Calculated properties

the intermediate in the aqueous cleavage of the Si-C bond of Si(OH)3-C6H5 (a cluster model of a low-k film, as made or after a plasma) by HF, 3 further explicit waters, etchant at 1 mol/L, direct path with no adduct; at this point: with the bond whole; B3LYP-D4/C-PCM; internuclear distance of the scissile Si–C bond to the leaving group: 2.210 Å
In-Ga-O in the amorphous phase (In:Ga at. ratio 1:1), In atom (bonded to 6 O at 2.10 to 2.55 Å), defect-free, melt-quenched sample 5; LAK on r²SCAN geometries (remark: such values missed their lab check, which had only other elements; a learned potential made the glass); C_Q(¹¹⁵In): 265 MHz
SiO2 on Si0.75Ge0.25(110) strained to Si, Si dangling bond (backed by three Si, a centre of the Pb family) near the interface, 0.7 Å into the Si0.75Ge0.25 from interface 2, total charge 0, reaction: Si• + HF → Si-F + H; r²SCAN+rVV10 (remark: one path at one site in one model; the released atom ends up bonded, not free; not checked against measurements); E_a,fwd: 0.94 eV; reverse barrier: 1.21 eV; ΔE = E_final − E_initial: -0.27 eV
bare Ge(100), with buckled dimers (p(2×2)), N atom (in C6H18N3Sn; bonded to 2 C and Sn) of the adsorbed product of the step Sn(NMe2)4 → Sn(NMe2)3* + NMe2*, coverage 0.78 per nm²; r²SCAN+rVV10 (remark: the product may have lower forms); bond distance R(N–C): 1.45 Å; bond distance R(N–Sn): 2.05 Å; height above the topmost non-hydrogen atom of the adsorbate-free surface: 3.6 Å
zincblende GeSi (space group F-43m, no. 216), Mg substitutional on Si, ordered supercell, q = 0, 2 unpaired spins, defect density 1e20 cm⁻³; r²SCAN + T-matrix and Boltzmann transport (remark: this method missed its lab check; leaves out scattering by the defect's spin or reorientation; the change in the bonds probably reaches beyond the atoms calculated; rough, as its electronic state depends on the k-points; the real, disordered material conducts heat much less well; sensitive to a small gap between the defect's levels); average rate of phonon scattering by defects at 0.5 THz from bond-stiffness changes alone: 0.048 ns⁻¹; average rate of phonon scattering by defects at 1 THz from bond-stiffness changes alone: 0.86 ns⁻¹; average rate of phonon scattering by defects at 1.5 THz from bond-stiffness changes alone: 6.2 ns⁻¹; average rate of phonon scattering by defects at 2 THz from bond-stiffness changes alone: 120 ns⁻¹; average rate of phonon scattering by defects at 3 THz from bond-stiffness changes alone: 100 ns⁻¹; average rate of phonon scattering by defects at 4 THz from bond-stiffness changes alone: 83 ns⁻¹
transition state in the aqueous cleavage of the Sn-O bond of Sn(OH)3-OGa(OH)2(H2O) (a cluster model of an oxide of In, Ga, Zn or Sn, such as IGZO or ITO) by acid hydrolysis with H3O⁺, 3 further explicit waters, etchant at 1 mol/L, hydrolysis; at this point: Sn-O breaks; B3LYP-D4/C-PCM; internuclear distance of the scissile Sn–O bond to the leaving group: 3.067 Å; magnitude of the imaginary frequency ν‡: 85 cm⁻¹
monoclinic HfO2, defect pair of a vacancy on the O sublattice and a Sr substitutional on Hf, charge -1, spin 1/2, on the O site with 3 Hf at a mean 2.08 Å, about C1 symmetry, nucleus: O with 4 Hf at 2.15 to 2.29 Å, 2.15 Å from the atom with the most spin; DD-PBE0 on HSE06 geometries; ¹⁷O isotropic hyperfine coupling constant: -23.9 MHz; ¹⁷O dipolar hyperfine coupling T (A∥ = a_iso + 2T): -2.28 MHz; eQV_zz/h at the ¹⁷O nucleus: -0.98 MHz; ∫(ρ↑ − ρ↓) dV over the atom's Voronoi cell: 0.018 electrons
missing As atom near the interface of an Al2O3 film on In0.5Ga0.5As(110), at 9.1 Å into In0.5Ga0.5As off interface 2, the In0.5Ga0.5As (110) lower face bordering Al2O3, with bonds to 2 Ga and 2 In; HSE06 (remark: one site in one model; a metastable level; this method missed its lab check; includes rebonding); vertical transition level relative to the valence band maximum of In0.5Ga0.5As, q = 0 → -1: 1.18 eV; relaxation energy after the vertical transition from charge 0 to -1: 0.68 eV; mass-weighted structural difference between the equilibrium geometries in charge states 0 and -1: 18.8 amu^½ Å
elementary step Zn(C2H5)2* → Zn(C2H5)* + C2H5* on Ir(111) at an Cl precoverage of 6.8 nm⁻², A = 1.03 nm²; r²SCAN+rVV10//rev-vdW-DF2 (remark: the same calculation in rev-vdW-DF2 missed its lab check on clean surfaces' barriers; the saddle is mainly another motion than the bond's breaking; the top lies below the separated reactants or products); apparent activation barrier, referenced to the gas-phase reactant: -1.54 eV; ΔE_a,app (covered − clean), with gas-phase reference states: 0.87 eV
an extra Li atom in amorphous GeS2, Fermi level at mid-gap; PBEsol on r²SCAN geometries (remark: not checked against measurements; a learned potential made the glass; the cell was lower at charge 0, which isn't counted; the guest binds to a flaw of the glass in some cells); ground-state charge state: 1 e
monoclinic ZrO2 (space group P21/c), Cl on O's site next to F on O's site, charge -1, spin 1/2, on the O site with 3 Zr at a mean 2.09 Å and the O site with 3 Zr at a mean 2.09 Å, about C1 symmetry, nucleus: Zr with 6 O at 2.09 to 2.37 Å and 1 Cl at 2.49 Å, with the most spin; PBEsol on HSE06 geometries (remark: hardly checked against measurements for such a metal; this charge is never the stable one; much of the isotropic part may be the PAW potential's error; the isotropic part is numerically unsure by about 3 MHz; the orbital term is left out, and may be large; the isotropic part lacks core polarization); isotropic ⁹¹Zr HFCC: 26.8 MHz
HfZrO4 (space group P-1), Be on Hf's site, an ordered alloy; DD-RSH-CAM (remark: this charge state isn't settled); shortest Be–O bond length, q = +2: 1.63 Å; off-center distance of the Be dopant, charge state +2: 0.93 Å; shortest Be–O bond length, q = +1: 1.57 Å; off-center distance of the Be dopant, charge state +1: 1.04 Å; shortest Be–O bond length, q = -2: 1.53 Å; off-center distance of the Be dopant, charge state -2: 1.07 Å